{"compound": "ordered ZnTe0.5Se0.5", "space_group": "P-4m2, no. 115", "system": "Zn-site vacancy", "method": "r²SCAN+rVV10 with HSE06 band edges", "no. of unpaired electrons for defect charge 0": 0.00, "no. of unpaired electrons for defect charge -1": 1, "no. of unpaired electrons for defect charge -2": 0.00}
{"compound": "V0.067Al0.933Sb", "space_group": "F-43m, no. 216", "system": "random-alloy phase", "method": "r²SCAN+rVV10", "mean absolute spin magnetic moment within V atomic spheres [μ_B]": 2.08}
{"compound": "Ba9La2S12(13-3) slab", "space_group": "C2/m, no. 12", "system": "2 S termination above Ba9La2S8", "method": "r²SCAN+rVV10", "surface formation energy [J m-2]": 0.5}
{"compound": "tetragonal GeO2", "system": "Ge-site vacancy neighboring an O-site vacancy", "method": "DFT-HSE06", "remark": "v_Ge–v_O(+2) can rearrange into a lower defect; the host may rearrange around v_Ge–v_O(+2); a lower state of v_Ge–v_O(+2) may be missing; v_Ge–v_O can rearrange into a lower defect; v_Ge(0) can rearrange into a lower defect; the host may rearrange around v_Ge(0); v_Ge can rearrange into a lower defect", "complex binding energy (V_Ge^0 + V_O^2+ ⇌ (V_Ge-V_O)^2+, energy released on pairing) [eV]": 2.15}
{"compound": "cubic Sc2O3", "system": "substitutional Al on the Sc site neighboring a Sc-site vacancy", "method": "DFT-HSE06", "remark": "the host may rearrange around Al_Sc–v_Sc(+1); the host may rearrange around v_Sc(+1)", "complex binding energy (Al_Sc^0 + V_Sc^+ ⇌ (Al_Sc-V_Sc)^+, energy released on pairing) [eV]": 0.57}
{"compound": "SrRh2(P2O7)2(010) slab", "space_group": "P-1, no. 2", "system": "a half-occupied layer of SrRh termination above O", "method": "DFT-r2SCAN", "onset of empty surface states below the bulk CB edge [eV]": 1.40, "isotropic part of the surface stress tensor (positive for tension) [N/m]": -0.7}
{"compound": "Sr2H3I(10-11) slab", "space_group": "P-3m1, no. 164", "system": "a half-occupied layer of H termination above H and Sr2I, from the bulk band edges", "method": "DFT-HSE06", "conduction band minimum below the vacuum level [eV]": 1.3}
{"compound": "BaSc2Te4", "space_group": "Pnma, no. 62", "system": "native Sc interstitial", "method": "r²SCAN+rVV10 with HSE06 band edges", "remark": "further charges may be stable", "no. of unpaired electrons for defect charge +3": 0.00, "no. of unpaired electrons for defect charge +2": 1, "no. of unpaired electrons for defect charge +1": 2}
{"compound": "beta-SbO2", "system": "substitutional N on the O site, 8f (0.09, 0.09, 0.97), growth conditions giving the lowest defect formation energy", "method": "r²SCAN with HSE06 band edges", "midgap formation energy [eV]": 2.89}
{"compound": "r-TiAl2(116) slab", "system": "TiAl2 termination above TiAl2", "method": "DFT-r2SCAN", "surface formation energy [J m-2]": 1.6}
{"compound": "2H-WS2", "system": "substitutional Cl on the S site neighboring substitutional Re on the W site", "method": "DFT-HSE06", "M_tot (q = +1) [μ_B]": 1, "M_tot (q = 0) [μ_B]": 0}
{"compound": "CdZn4Se4S", "space_group": "Imm2", "system": "Cd on Zn's site, site 4d at 0 0.2 0.02, in the growth that favours it most", "method": "r²SCAN with HSE06 band edges", "midgap formation energy [eV]": 0.11}
{"compound": "orthorhombic Ca2Si(001) slab", "system": "Ca termination above Si", "method": "DFT-r2SCAN", "outward shift δz of outer Ca atoms with respect to mid-slab [Å]": -0.18}
{"compound": "La2Ag2O2TeSe", "space_group": "P4mm, no. 99", "system": "Te-site vacancy, in the growth limit that most favours this defect", "method": "r²SCAN with HSE06 band edges", "midgap formation energy [eV]": 1.67}
{"compound": "zinc-blende GaAs", "system": "Mg in an interstitial position", "method": "DD-RSH-CAM", "(2+/+) level relative to the valence band maximum [eV]": 1.51, "(2+/+) level's depth below the conduction band minimum [eV]": 0.02, "donor ionization energy (+/0) [eV]": 0.00}
{"compound": "AgIn0.5Ga0.5O2", "space_group": "R-3m, no. 166", "system": "random-alloy phase", "method": "DFT-r2SCAN", "formation energy [eV per atom]": -1.3}
{"compound": "Ba3InRu2O9", "space_group": "P6_3/mmc, no. 194", "system": "neutral Ba-site vacancy, Wyckoff 4f, x = 1/3, y = 2/3, z = 0.09, barium-rich growth", "method": "DFT-r2SCAN", "formation enthalpy [eV]": 6.6}
{"compound": "Ag2GaAlO4", "space_group": "P-3m1", "system": "Al vacancy, in equilibrium with the phases into which the crystal would decompose", "method": "r²SCAN with HSE06 band edges", "E_f(q = +1, E_F = E_VBM) [eV]": 6.27, "E_f(q = -2, E_F = E_VBM) [eV]": 7.07, "E_f(q = -3, E_F = E_VBM) [eV]": 8.51}
{"compound": "orthorhombic Ca2Ge", "system": "substitutional vanadium on the Ca site, Wyckoff position 4c at (0.15, 0.25, 0.58), growth conditions giving the defect its lowest formation energy", "method": "r²SCAN with HSE06 band edges", "E_f(q = +3, E_F = E_VBM) [eV]": 1.55, "E_f(q = +2, E_F = E_VBM) [eV]": 1.28, "E_f(q = +1, E_F = E_VBM) [eV]": 1.11, "E_f(q = 0, E_F = E_VBM) [eV]": 1.27, "E_f(q = -1, E_F = E_VBM) [eV]": 1.86, "E_f(q = -2, E_F = E_VBM) [eV]": 2.73}
{"compound": "Ca5ZnO6", "space_group": "C2/m, no. 12", "system": "H in an interstitial position", "method": "DFT-HSE06", "(+/−) level relative to the valence band maximum [eV]": 3.84, "(+/−) level's depth below the conduction band minimum [eV]": 1.31}
{"compound": "Ca2TiO4", "space_group": "Pnma, no. 62", "system": "substitutional Cl on the O site, Wyckoff position 8d at (0.16, 0.54, 0.28)", "method": "r²SCAN with HSE06 band edges", "ZPL for capture of a valence-band hole (initial charge state 0) [eV]": 4.39, "E_rel (h⁺ capture at q = 0) [eV]": 1.16, "average phonon energy ⟨ħω⟩ for hole trapping at a defect of charge 0 [meV]": 69, "lower bound on the HR factor for hole capture at charge 0": 16.9, "classical activation energy for non-radiative capture of a hole by the defect with charge 0 [eV]": 2.24, "free-to-bound emission peak (radiative hole capture, initial q = 0) [eV]": 3.23}
{"compound": "corundum Al2O3", "system": "Co_i diffusion, q = +1, unpaired electrons: 2", "method": "DFT-HSE06", "remark": "In earlier runs, with structures that HSE06 relaxed itself, its barrier was 2.82 eV, so r2SCAN's may not suit this or the later methods; this method missed its lab check", "migration energy within the (0 0 1) plane [eV]": 2.95}
{"compound": "ordered Mg0.8Cd0.2S", "space_group": "I-4m2, no. 119", "system": "substitutional Tb on the Cd site, in the growth limit that most favours this defect", "method": "r²SCAN with HSE06 band edges", "remark": "further charges may be stable", "E_f(q = +1, E_F = E_VBM) [eV]": -1.28, "E_f(q = -1, E_F = E_VBM) [eV]": 6.04}
{"compound": "Ag3AuSeS", "space_group": "I213", "system": "S on Se's site, in the growth that favours it most", "method": "r²SCAN with HSE06 band edges", "midgap formation energy [eV]": -0.01}